DFT results

With SevenNet-l3i5+D3(BJ) (machine-learned potential), we obtain for KCsGe2F6 [Pm, monoclinic] an average volume per atom of 21 Å^3/atom.

With rev-vdW-DF2, we obtain for ordered ZrS1.5Te0.5 [Pmn2_1, orthorhombic] a formation energy from the elements of -1.6 eV/atom.

Calculations on Ga3La4Si5 [Cm, monoclinic] with r²SCAN yield a formation energy from the elements of -0.8 eV/atom.

Calculations on BaAl2Si2 [P-3m1] with GGA-PBEsol yield a basal-plane ρλ of 47.65 10⁻¹⁶ Ω m², a c-axis resistivity scaling figure of merit (ρ0λ) of 98.07 10⁻¹⁶ Ω m², a polycrystalline Poisson's ratio ν (Hill average) of 0.261, a polycrystalline longitudinal sound velocity of 5.487 km/s, a transverse wave speed cT in a polycrystalline solid of 3.119 km/s and a Debye temperature from elastic constants of 359.8 K.

With PBEsol+D3(BJ), we obtain for ZnLiAsO4 [I-4, tetragonal] a calculated min. direct gap of 3.582 eV.

Calculations on W7Mo2 [P-3m1, trigonal] with LAK yield a near-Fermi-level density of states (DOS, window half-width ≈ 0.2 eV) of 0.349 states/eV per atom.

Calculations on ordered ZnS0.6Te0.4 [Imm2, orthorhombic] with revTPSS (remark: doubtful: it includes the strain energy of another functional's geometry) yield a formation energy from the elements of -0.5 eV/atom.

With PET-OMat-S+D3(BJ) (machine-learned potential), we obtain for ordered GaP0.4As0.6 [Imm2, orthorhombic] an average volume per atom of 22 Å^3/atom.

Calculations on NiFe2V [R-3m, rhombohedral] with r²SCAN (remark: doubtful) yield a density of 7.680 g cm⁻³, an average nearest-neighbor distance of 2.518 Å, a length of lattice vector a of 2.544 Å, a c-axis lattice parameter of 25.61 Å and an average distance from the V site to its 12 nearest neighbors of 2.609 Å.

Calculations on Al4Rh3Cu [Pmmm, orthorhombic] with GGA-PBEsol yield a bulk modulus K of 189 GPa.

Calculations on ordered Rb0.5K0.5O [C2/c, monoclinic] (uniaxial strain ε = +2.25% along [001]) with B1WC yield a calculated E_gap of 3.6 eV.

With SCAN, we obtain for Ni2PdPtSi2 [P3m1, trigonal] an average volume per atom of 13 Å^3/atom.

Calculations on MoTiN [P31m, trigonal] with PET-OMat-S (machine-learned potential) yield a Hill-averaged shear modulus GH of 123.2 GPa, an E_VRH of 316.6 GPa, an elastic tensor component C11 of 415.4 GPa, an elastic tensor component C12 of 135.6 GPa, an elastic tensor component C13 of 179.8 GPa and an elastic tensor component C33 of 385.8 GPa.

Calculations on Y6C3Se2S [C2/m] (at 4.5 GPa) with r²SCAN yield a length of lattice vector a of 6.419 Å, a length of lattice vector b of 11.12 Å, a c-axis lattice parameter of 6.756 Å, a density of 5.515 g cm⁻³, an average nearest-neighbor distance of 2.588 Å and a shortest center-to-vertex distance in the S coordination polyhedron of 2.820 Å.

With r²SCAN, we obtain for CaKI2Br [P1, triclinic] ((001)-plane biaxial strain: +3%) (remark: without LO-TO splitting) a maximum zone-center phonon frequency (no LO-TO splitting) of 186 cm⁻¹.

Experiment gives BiNb3 (Pm-3n) a band gap of 0 eV (A15, a metal, no gap). Calculations on A15 BiNb3 with MS1 yield a calculated E_gap of 0.0 eV.

With r²SCAN, we obtain for Sn2HfSiO8 [Cmm2, orthorhombic] a harmonic mean of the directional hole effective masses of 1.685 m_0, a Hill-averaged shear modulus GH of 120.9 GPa, an E_VRH of 309.8 GPa, a polycrystalline Poisson's ratio ν (Hill average) of 0.281 and a polycrystalline longitudinal sound velocity of 7.441 km/s.

With HSEsol, we obtain for PdNiSn4 [P4/mmm] a calculated E_gap of 0.0 eV.

With GGA-PBEsol, we obtain for Mg4GeSe4S [Cm, monoclinic] a formation energy from the elements of -1.1 eV/atom.

Calculations on ZrTaAl4 [F-43m] with PET-MAD-S 1.6 (machine-learned potential) yield a softest optical mode frequency at q = 0 (negative if unstable) of 145.8 cm⁻¹.

With PET-OMAD-S (machine-learned potential), we obtain for NaRb2P [P6_3/mmc, hexagonal] ((0001)-plane biaxial strain: +1.5%) a ΔE vs. the undeformed cell of 1.375 meV/atom and an average in-plane normal stress (+ tensile, − compressive) of 0.398 GPa.

Calculations on GaIn5As2P2Sb2 [C2, monoclinic] with WC (remark: doubtful: it includes the strain energy of another functional's geometry) yield a formation energy from the elements of -0.1 eV/atom.

Calculations on BeRb2O2 [I4/mmm, tetragonal] with r²SCAN yield a harmonic mean of the directional hole effective masses of 2.309 m_0.

With MS-PBEl, we obtain for ordered Sr0.75Ca0.25S [Cmmm, orthorhombic] an average volume per atom of 27 Å^3/atom.

With BLYP, we obtain for barium metatantalate [P-31m, trigonal] an average volume per atom of 16 Å^3/atom.

As measured, unstrained ZnO (zinc blende, F-43m) has a band gap of 3.27 eV. With DD-RSH-CAM, we obtain for ZnO [F-43m] (-0.8% uniaxial strain along [110]) a calculated E_gap of 3.8 eV.

Calculations on Ga2AlZn3Y6 [Immm, orthorhombic] (uniaxial strain ε = +2.4% along [001]) with HSE06 yield a calculated E_gap of 0.0 eV.

Calculations on 211 MAX phase AlTa2C with GGA-PBEsol yield an average volume per atom of 14 Å^3/atom.

Calculations on TiZr4HfN6 [P4mm, tetragonal] with PET-OMat-S (machine-learned potential) yield a Hill-averaged shear modulus GH of 132.2 GPa, an E_VRH of 335.6 GPa, an elastic tensor component C11 of 419.5 GPa, an elastic tensor component C12 of 198.2 GPa, an elastic tensor component C13 of 122.5 GPa and an elastic tensor component C33 of 456.2 GPa.

Calculations on Pd3Ag2AuO6 [P2/m] with GGA-PBEsol yield a formation energy from the elements of -0.3 eV/atom.

With HSE12s, we obtain for ordered Cd0.5Zn0.5S [I-42d, tetragonal] a calculated min. direct gap of 2.721 eV.

Calculations on Heusler AlRu2Nb ((001)-plane biaxial strain: +1%) with HSE06 yield a softest optical mode frequency at q = 0 (negative if unstable) of 202.3 cm⁻¹.